First-principles data

Q: What does DFT (r2SCAN) give for polar o-HfO$_2$ with 6.25% of the cations replaced by Sn (ε = 0% (biaxial), (001) film, Hf$_{30}$Sn$_2$O$_{64}$ SQS supercell, uniform P reversal, oxygen moving across the cation planes via a Pbcm structure) (remark: the same calculation in r2SCAN+rVV10 missed its lab check; real films switch at far lower fields)?
A: The forward-switching intrinsic E$_c$, from the steepest gradient of the energy–polarization path is 18.0 MV/cm and the intrinsic coercive field for backward switching, from the steepest slope of the energy path is 18.0 MV/cm.

Task: estimate the r2SCAN+rVV10 result for ferroelectric orthorhombic (Pca2_1) ZrO$_2$ with 1.56% uncompensated oxygen vacancies (per O site) (biaxially strained (0%) (111) film, Zr$_{32}$O$_{63}$ cell, single-domain reversal with O anions crossing the cation planes, through the Pbcm structure) (remark: this method missed its lab check; real films switch at far lower fields).
Answer: forward-switching intrinsic E$_c$, from the steepest gradient of the energy–polarization path 13.4 MV/cm and intrinsic coercive field for backward switching, from the steepest slope of the energy path 13.5 MV/cm

Q: What does DFT (r2SCAN) give for polar orthorhombic (Pca21) HfO2 with Ca on 3.12% of the cation sites and Nb on 6.25% of the cation sites (stress-free, one quasi-random Hf29Nb2CaO64 cell, uniform polarization reversal with oxygen crossing the cation planes, through Pbcm) (remark: the same calculation in r2SCAN+rVV10 missed its lab check; real films switch at far lower fields)?
A: The forward-switching intrinsic E$_c$, from the steepest gradient of the energy–polarization path is 18.5 MV/cm and the intrinsic coercive field for backward switching, from the steepest slope of the energy path is 19.0 MV/cm.

Task: estimate the DFT (LDA) result for polar o-Hf$_{0.25}$Zr$_{0.75}$O$_2$ with 3.12% of the cations replaced by Ge (zero stress, single Zr$_{24}$Hf$_7$GeO$_{64}$ SQS, homogeneous polarization switching via the tetragonal phase) (remark: the same calculation in r2SCAN+rVV10 missed its lab check; real films switch at far lower fields).
Answer: forward-switching intrinsic E$_c$, from the steepest gradient of the energy–polarization path 10.4 MV/cm and intrinsic coercive field for backward switching, from the steepest slope of the energy path 9.7 MV/cm

Task: estimate the DFT (LDA) result for wz-ZnO:Na,Ga with 8.33% Na and 8.33% Ga as percentages of all cation sites (zero external stress, single Zn$_{40}$Na$_4$Ga$_4$O$_{48}$ SQS cell, concerted ferroelectric switching via layered hexagonal geometry) (remark: the same calculation in r2SCAN+rVV10 missed its lab check; real films switch at far lower fields).
Answer: forward-switching intrinsic E$_c$, from the steepest gradient of the energy–polarization path 16.2 MV/cm and intrinsic coercive field for backward switching, from the steepest slope of the energy path 15.1 MV/cm

Q: What does DFT (r2SCAN) give for orthorhombic Pca2₁ Hf$_{0.5}$Zr$_{0.5}$O$_2$ (ε = -3% (biaxial), (011) film, Hf$_{16}$Zr$_{16}$O$_{64}$ SQS supercell, uniform P reversal, oxygen moving across the cation planes via a Pbcm structure) (remark: the same calculation in r2SCAN+rVV10 missed its lab check; real films switch at far lower fields)?
A: The forward-switching intrinsic E$_c$, from the steepest gradient of the energy–polarization path is 18.5 MV/cm and the intrinsic coercive field for backward switching, from the steepest slope of the energy path is 18.9 MV/cm.

Task: estimate the DFT (LDA) result for wz-AlN:Mg,Si with 16.7% Mg and 16.7% Si as percentages of all cation sites (film orientation (0001), biaxial strain +2%, one Al$_{32}$Mg$_8$Si$_8$N$_{48}$ SQS, switching path: uniform, via layered hexagonal) (remark: the same calculation in r2SCAN+rVV10 missed its lab check; real films switch at far lower fields).
Answer: forward-switching intrinsic E$_c$, from the steepest gradient of the energy–polarization path 27.8 MV/cm and intrinsic coercive field for backward switching, from the steepest slope of the energy path 27.9 MV/cm

Task: estimate the r2SCAN+rVV10 result for polar orthorhombic (Pca21) ZrO$_2$ with Ca on 6.25% of the cation sites and compensating vacancies on 3.12% of the O sites (ε = 0% (biaxial), (001) film, Zr$_{30}$Ca$_2$O$_{62}$ SQS supercell, uniform P reversal, oxygen moving across the cation planes via a Pbcm structure) (remark: this method missed its lab check; the polar phase is strongly distorted; real films switch at far lower fields).
Answer: forward-switching intrinsic E$_c$, from the steepest gradient of the energy–polarization path 15.2 MV/cm and intrinsic coercive field for backward switching, from the steepest slope of the energy path 19.5 MV/cm

Q: What does DFT (r2SCAN) give for polar orthorhombic (Pca21) HfO$_2$ with La on 6.25% of the cation sites and compensating vacancies on 1.56% of the O sites ((111) film, +1% biaxial strain, Hf$_{30}$La$_2$O$_{63}$ SQS cell, homogeneous polarization switching via the tetragonal phase) (remark: the same calculation in r2SCAN+rVV10 missed its lab check; real films switch at far lower fields)?
A: The forward-switching intrinsic E$_c$, from the steepest gradient of the energy–polarization path is 11.4 MV/cm and the intrinsic coercive field for backward switching, from the steepest slope of the energy path is 9.5 MV/cm.

Q: What does DFT-PBEsol give for Ca,Ta-codoped polar orthorhombic ZrO$_2$ (Pca2₁) with 6.25% Ca and 12.5% Ta on the cation sites (stress-free, one Zr$_{26}$Ta$_4$Ca$_2$O$_{64}$ SQS, homogeneous ferroelectric reversal, oxygen shifting across the cation planes via the Pbcm phase) (remark: the same calculation in r2SCAN+rVV10 missed its lab check; real films switch at far lower fields)?
A: The forward-switching intrinsic E$_c$, from the steepest gradient of the energy–polarization path is 15.2 MV/cm and the intrinsic coercive field for backward switching, from the steepest slope of the energy path is 18.5 MV/cm.

Q: What does DFT-PBEsol give for polar orthorhombic (Pca21) HfO$_2$ with Gd on 6.25% of the cation sites and compensating vacancies on 1.56% of the O sites (film orientation (111), biaxial strain +2%, one Hf$_{30}$Gd$_2$O$_{63}$ SQS, switching path: uniform, polar ↔ spacer layer swap) (remark: the same calculation in r2SCAN+rVV10 missed its lab check; another path to the same state is lower; real films switch at far lower fields)?
A: The forward-switching intrinsic E$_c$, from the steepest gradient of the energy–polarization path is 14.5 MV/cm and the intrinsic coercive field for backward switching, from the steepest slope of the energy path is 12.7 MV/cm.

Q: What does DFT (LDA) give for polar orthorhombic (Pca21) Hf$_{0.75}$Zr$_{0.25}$O$_2$ with Gd on 6.25% of the cation sites and compensating vacancies on 1.56% of the O sites (fully relaxed at zero stress, one Hf$_{23}$Zr$_7$Gd$_2$O$_{63}$ special quasirandom structure, uniform switching path that exchanges the polar and spacer layers) (remark: the same calculation in r2SCAN+rVV10 missed its lab check; real films switch at far lower fields)?
A: The forward-switching intrinsic E$_c$, from the steepest gradient of the energy–polarization path is 11.5 MV/cm and the intrinsic coercive field for backward switching, from the steepest slope of the energy path is 8.7 MV/cm.